DFT results

[DFT-r2SCAN] N on Si's site with added H near the interface of pseudomorphic Si0.75Ge0.25 on Si(001), Si side of interface 1, d = 7.2 Å (remark: one site in one model; not checked against measurements): binding energy (positive if bound) relative to interstitial H 6.8 Å into the Si (Fermi level at the VBM of Si0.75Ge0.25) = 1.90 eV, binding energy (positive if bound) relative to interstitial H 6.8 Å into the Si (Fermi level at mid-gap of Si0.75Ge0.25) = 2.19 eV, binding energy (positive if bound) relative to interstitial H 6.8 Å into the Si (Fermi level at the CBM of Si0.75Ge0.25) = 1.78 eV